Computed values

Formula	Space group	Case	Method	Remark	Result	measured
wurtzite GaAs (10-10)	-	10.6 Å thick film	HSE06@PBE	-	computed lowest direct bandgap 1.419 eV	bulk GaAs (zincblende, F-43m): band gap 1.42 eV (298 K)
C1 Pb1 Si1 Te1	#160	2D form, 1 monolayer	r2SCAN+rVV10	-	formation enthalpy 0.6 eV/atom	-
Ga1 In1 O6 Sc2	#146	-	MACE-MPA-0 (machine-learned potential)	-	polycrystalline shear modulus in the Voigt-Reuss-Hill approximation 70.91 GPa; Young's modulus E in the Hill approximation 185.6 GPa; frequency of the highest optical mode at Γ in the computed cell 612.4 cm-1; mixing enthalpy with respect to R32 ScInO3 and R32 ScGaO3 1.274 meV per atom; ν (Hill average) 0.309; polycrystalline P-wave velocity 7.006 km/s	-
zinc blende SiGe (110)	-	9.8 Å layer with hydrogen surface passivation	GGA-PBEsol	-	computed band gap 1.0 eV	Si0.5Ge0.5 (alloy, amorphous): optical gap 1.43 eV (film, hydrogenated a-Si,Ge:H, about 50 at.% Ge, magnetron sputtered, Tauc plot)
alpha-quartz-type BeF2 (0001)	-	5.3 Å thick film	r²SCAN	-	slab thickness between the outermost nuclei 4.216 Å	-
O2 Ti1 (001)	#62	4.5 Å thick film	rigid-ion Morse (force field)	doubtful	γ_surf 0.8 J m⁻²	O2 Ti1 (rutile, P42/mnm): mean surface energy 2.2 J/m² (anhydrous surface)
Bi1 Sb1 Se3	#160	2D form, 1 monolayer	HSE06+D3(BJ)	doubtful	electron affinity (EA) 4.9 eV	-
Al2 Ga1 In1 N4	#8	carbon substituting for nitrogen (CN) (site 1 of 8), 1 of 16 replaced	r²SCAN	-	a-axis length 11.90 Å; b-axis lattice constant 3.244 Å; cell parameter along the c axis 11.30 Å; average distance from the impurity site to the 4 nearest atoms 2.014 Å; relative change in mean atomic volume 0.968 %	-